Computed values

According to transition-state theory on r²SCAN+rVV10, HfCl4 adsorbed on a full inhibitor layer of aniline (bound by aniline → C6H6N* + ½ H2; 3.9 per nm²), less one molecule per cell, on Mo(110) + (2×1)-O(3-fold hollow) at θ = 1/2 (at a gas pressure of 10 Pa, in a 1.82 nm² simulation cell) (remark: not checked against measurements; it binds more strongly between the inhibitors; rates may be too high at low temperature; with estimated vibrations) has a log10 of the equilibrium fractional coverage by the intact molecule, ignoring reactions (250 °C) of -7.0.
According to transition-state theory on rev-vdW-DF2//r²SCAN+rVV10, TiBr4 adsorbed on a full inhibitor layer of butanethiol (bound by BuSH → C4H9S* + ½ H2; 5.6 per nm²), less one molecule per cell, on clean TiN(100) surface (at a gas pressure of 10 Pa, in a 1.78 nm² simulation cell) (remark: not checked against measurements; the reference layer relaxed to a lower form; with estimated vibrations) has a log10 of the equilibrium fractional coverage by the intact molecule, ignoring reactions (400 °C) of -10.7.
According to transition-state theory on rev-vdW-DF2//r²SCAN+rVV10, bis(cyclopentadienyl)dimethylhafnium adsorbed on a full inhibitor layer of aniline (bound by aniline → C6H6N* + ½ H2; 1.9 per nm²), less one molecule per cell, on Ru(0001) (clean surface) (at a gas pressure of 10 Pa, in a 1.57 nm² simulation cell) (remark: not checked against measurements; with estimated vibrations) has a log10 of the equilibrium fractional coverage by the intact molecule, ignoring reactions (250 °C) of -1.7.
According to transition-state theory on ωB97M-V//r²SCAN+rVV10, tetrakis(dimethylamido)molybdenum adsorbed on a-HfO₂ slab with 6.7 surface OH per nm² (at a gas pressure of 10 Pa, in a 1.19 nm² simulation cell) (remark: not checked against measurements; a structure isn't fully relaxed; one patch of a glass that a learned potential made) has a log10 of the equilibrium fractional coverage by the intact molecule, ignoring reactions (250 °C) of -4.3.
According to transition-state theory on rev-vdW-DF2//r²SCAN+rVV10, HfCl4 adsorbed on (2×1)-reconstructed Si(100) with each dimer capped by one NH₂ and one H (NH₂ groups all on the same side of the row) (at a gas pressure of 10 Pa, in a 1.18 nm² simulation cell) (remark: not checked against measurements) has a log10 of the equilibrium fractional coverage by the intact molecule, ignoring reactions (250 °C) of -0.4.
At the transition-state theory on rev-vdW-DF2//r²SCAN+rVV10 level, tricarbonyl(trimethylenemethane)ruthenium adsorbed on a full inhibitor layer of octylphosphonic acid (bound by OctPO3H2 + OH* → PC8H18O3* + H2O; 4.1 per nm²) on amorphous SiO2 with 4.1 OH per nm² (1.45 nm² cell, gas at 10 Pa) (remark: not checked against measurements; one patch of a glass that a learned potential made; the slab has a lower form; with estimated vibrations) shows a log10 of the equilibrium fractional coverage by the intact molecule, ignoring reactions (250 °C) of -9.7.
At the transition-state theory on rev-vdW-DF2//r²SCAN+rVV10 level, (cyclopentadienyl)tris(dimethylamido)hafnium adsorbed on a full inhibitor layer of aniline (bound by aniline → C6H6N* + ½ H2; 2.7 per nm²) on bare W(110) (1.48 nm² cell, gas at 10 Pa) (remark: not checked against measurements; with estimated vibrations) shows a log10 of the equilibrium fractional coverage by the intact molecule, ignoring reactions (250 °C) of -8.2.
At the transition-state theory on rev-vdW-DF2//r²SCAN+rVV10 level, dimethylbis(methylcyclopentadienyl)hafnium adsorbed on a full inhibitor layer of aniline (bound by aniline → C6H6N* + ½ H2; 5.4 per nm²) on bare Cu(111) (1.48 nm² cell, gas at 10 Pa) (remark: not checked against measurements; with estimated vibrations) shows a log10 of the equilibrium fractional coverage by the intact molecule, ignoring reactions (250 °C) of -10.9.
According to transition-state theory on r²SCAN+rVV10, MoO2Cl2 adsorbed on a full inhibitor layer of butanethiol (bound by BuSH → C4H9S* + ½ H2; 6.5 per nm²), less one molecule per cell, on bare NiAl(110) (0.92 nm² cell, gas at 10 Pa) (remark: not checked against measurements; it binds more strongly between the inhibitors; the adsorbed precursor is ionized, so this holds only at about one per cell; the reference layer relaxed to a lower form; with estimated vibrations) has a log10 of the equilibrium fractional coverage by the intact molecule, ignoring reactions (400 °C) of -6.9.
According to transition-state theory on HSE06-D3(BJ)//r²SCAN+rVV10, H2 adsorbed on a full inhibitor layer of 3-hexyne (bound by hexyne + H* → C6H11*; 2.7 per nm²) on a-MoO₃ with 4.1 OH/nm² (Mo native oxide model) (at a gas pressure of 10 Pa, in a 1.46 nm² simulation cell) (remark: r2SCAN+rVV10 missed its lab check on layers' densities and losses; one patch of a glass that a learned potential made) has a log10 of the equilibrium fractional coverage by the intact molecule, ignoring reactions (250 °C) of -8.3.